Q: What does r2SCAN molecular dynamics give for the recoil ejection of Mg from the surface of initially bare MgO(100), with O replaced by 2 Cl at 0.7 per nm² (kick along the outward normal to Mg, 4 Mg-O and 1 Mg-Cl bonds to the surface, 2.45 Å below the highest atom, 1.41 nm² cell at 0 K, one trajectory at 12.66 eV recoil)?
A: The normal component of the Mg kinetic energy after 52.71 fs is 2.05 eV, the normal component of the Mg kinetic energy after 67.03 fs is 1.44 eV and the normal component of the Mg kinetic energy after 80.79 fs is 1.20 eV.